First-principles data

Task: estimate the RPBE on r2SCAN geometries result for the recoil ejection of Cl from the surface of H/Si0.5Ge0.5(100)-(2×1) (1 H per dimer atom) + HCl (0.8 nm⁻²) (momentum imparted along the outward normal to the topmost atom, Cl, held to the surface by 1 Cl-Si bond, 1.22 nm² surface cell at 0 K) (remark: not checked against measurements).
Answer: energy required to fully detach neutral Cl without re-optimisation of any atomic positions 3.92 eV

Task: estimate the RPBE on r2SCAN geometries result for the recoil ejection of N from the surface of rearranged form of bare β-Si3N4(0001) (kick 50° from the outward normal at a random open azimuth to the N atom, which has 2 N-Si bonds to the surface and is outermost, 1.50 nm² cell at 0 K) (remark: not checked against measurements).
Answer: energy required to fully detach neutral N without re-optimisation of any atomic positions 7.21 eV